DFT results

DFT (r2SCAN) run on MoCrSr₂O₆ in Fm3̄m finished: enthalpy of formation = -2.8 eV atom⁻¹